First-principles data

When C11H15N3O7 (space group P-1) is calculated with r2SCAN+rVV10, the mean Bader basin volume (C) is 8.5 Å³, the mean Bader basin volume (H) is 5.5 Å³, the mean Bader basin volume (O) is 17.0 Å³ and the mean Bader basin volume (N) is 8.1 Å³.

We ran r2SCAN+rVV10 on CsAg2SnCl8 (cesium silver tin chloride) (space group P-1) and found that its mean Bader basin volume (Cs) is 37.5 Å³, its mean Bader basin volume (Ag) is 19.4 Å³, its mean Bader basin volume (Sn) is 12.3 Å³ and its mean Bader basin volume (Cl) is 29.7 Å³.

We ran r²SCAN on the Sc-Ru compound Sc5Ru3 (space group P63/mcm) and found that its mean Bader basin volume (Sc) is 12.0 Å³ and its mean Bader basin volume (Ru) is 30.2 Å³.

When Y2Rh4Ga3 (space group Cmce) is calculated with r²SCAN, the mean Bader basin volume (Y) is 14.7 Å³, the mean Bader basin volume (Rh) is 20.3 Å³ and the mean Bader basin volume (Ga) is 14.0 Å³.

We ran r2SCAN+U on Ba2Cu(AsO4)2 (space group C2/m) and found that its mean Bader basin volume (Ba) is 25.1 Å³, its mean Bader basin volume (Cu) is 13.7 Å³, its mean Bader basin volume (As) is 7.9 Å³ and its mean Bader basin volume (O) is 16.7 Å³.

When TaNbIrPt (space group Pmmm) is calculated with r²SCAN, the mean Bader basin volume (Ta) is 13.2 Å³, the mean Bader basin volume (Nb) is 12.8 Å³, the mean Bader basin volume (Ir) is 18.9 Å³ and the mean Bader basin volume (Pt) is 18.9 Å³.

We ran r²SCAN on the Y-Pd-Cu compound Y2PdCu (space group P21/m) and found that its mean Bader basin volume (Y) is 17.0 Å³, its mean Bader basin volume (Pd) is 29.6 Å³ and its mean Bader basin volume (Cu) is 24.3 Å³.

We ran r²SCAN on MgHf2Pd2 (space group P4/mbm) and found that its mean Bader basin volume (Mg) is 7.4 Å³, its mean Bader basin volume (Hf) is 16.4 Å³ and its mean Bader basin volume (Pd) is 27.2 Å³.

When NaAsF4 (space group P21/c) is calculated with r2SCAN+rVV10, the mean Bader basin volume (Na) is 8.2 Å³, the mean Bader basin volume (As) is 15.1 Å³ and the mean Bader basin volume (F) is 15.8 Å³.

We ran r²SCAN on the Sr-Ni-Ga compound Sr3NiGa10 (space group Pmmm) and found that its mean Bader basin volume (Sr) is 19.4 Å³, its mean Bader basin volume (Ni) is 15.3 Å³ and its mean Bader basin volume (Ga) is 22.2 Å³.

When MgNiAl (space group Imma) is calculated with r²SCAN, the mean Bader basin volume (Mg) is 5.9 Å³, the mean Bader basin volume (Ni) is 23.8 Å³ and the mean Bader basin volume (Al) is 14.2 Å³.

We ran r²SCAN on SrHfO3 (strontium hafnium oxide) (space group Pnma) and found that its mean Bader basin volume (Sr) is 16.3 Å³, its mean Bader basin volume (Hf) is 9.8 Å³ and its mean Bader basin volume (O) is 14.1 Å³.

When the Sr-Mg-Cu-Zn compound SrMgCu2Zn2 (space group P-3m1) is calculated with r²SCAN, the mean Bader basin volume (Sr) is 21.0 Å³, the mean Bader basin volume (Mg) is 6.1 Å³, the mean Bader basin volume (Cu) is 22.3 Å³ and the mean Bader basin volume (Zn) is 22.2 Å³.

When GaIBr (space group P1) is calculated with r2SCAN+rVV10, the mean Bader basin volume (Ga) is 17.8 Å³, the mean Bader basin volume (I) is 49.3 Å³ and the mean Bader basin volume (Br) is 40.7 Å³.

We ran r²SCAN on the Mg-Au-Sn compound Mg4AuSn3 (space group P4/mmm) and found that its mean Bader basin volume (Mg) is 7.3 Å³, its mean Bader basin volume (Au) is 33.3 Å³ and its mean Bader basin volume (Sn) is 37.8 Å³.

When Sc4RuGa3 (space group P4/mmm) is calculated with r²SCAN, the mean Bader basin volume (Sc) is 11.5 Å³, the mean Bader basin volume (Ru) is 24.3 Å³ and the mean Bader basin volume (Ga) is 24.8 Å³.

We ran r²SCAN on InAm2NbO7 (indium americium niobium oxide) (space group Imma) and found that its mean Bader basin volume (In) is 11.9 Å³, its mean Bader basin volume (Am) is 17.5 Å³, its mean Bader basin volume (Nb) is 8.9 Å³ and its mean Bader basin volume (O) is 13.2 Å³.

We ran r2SCAN+U on SrNi3Pd4O12 (strontium nickel palladium oxide) (space group Im-3) and found that its mean Bader basin volume (Sr) is 14.4 Å³, its mean Bader basin volume (Ni) is 9.4 Å³, its mean Bader basin volume (Pd) is 10.8 Å³ and its mean Bader basin volume (O) is 10.6 Å³.

We ran r²SCAN on the La-Ni-Zn compound La6Ni3Zn (space group P21/m) and found that its mean Bader basin volume (La) is 29.6 Å³, its mean Bader basin volume (Ni) is 24.6 Å³ and its mean Bader basin volume (Zn) is 31.4 Å³.

When the Ti-W-Cu compound Ti2WCu (space group Fm-3m) is calculated with r²SCAN, the mean Bader basin volume (Ti) is 10.3 Å³, the mean Bader basin volume (W) is 23.5 Å³ and the mean Bader basin volume (Cu) is 15.7 Å³.

When TbSeO3Cl (space group Pnma) is calculated with r²SCAN, the mean Bader basin volume (Tb) is 14.2 Å³, the mean Bader basin volume (Se) is 16.6 Å³, the mean Bader basin volume (Cl) is 33.7 Å³ and the mean Bader basin volume (O) is 16.0 Å³.

When Sc2Ni2Si3 (scandium nickel silicide) (space group Cmcm) is calculated with r²SCAN, the mean Bader basin volume (Sc) is 10.7 Å³, the mean Bader basin volume (Ni) is 13.7 Å³ and the mean Bader basin volume (Si) is 17.9 Å³.

When C8H8FNO2 (space group P21/c) is calculated with r2SCAN+rVV10, the mean Bader basin volume (C) is 9.6 Å³, the mean Bader basin volume (H) is 4.9 Å³, the mean Bader basin volume (O) is 17.0 Å³, the mean Bader basin volume (N) is 12.7 Å³ and the mean Bader basin volume (F) is 15.4 Å³.

We ran r²SCAN on BaMg2AgSi (space group I4mm) and found that its mean Bader basin volume (Ba) is 28.1 Å³, its mean Bader basin volume (Mg) is 8.9 Å³, its mean Bader basin volume (Ag) is 39.3 Å³ and its mean Bader basin volume (Si) is 41.1 Å³.